DFT results

ZrVZn (Imma) by LDA (remark: doubtful: it includes the strain energy of another functional's geometry) → alloy formation enthalpy from the Fd-3m parent compounds ZrV2 and ZrZn2 21.49 meV atom⁻¹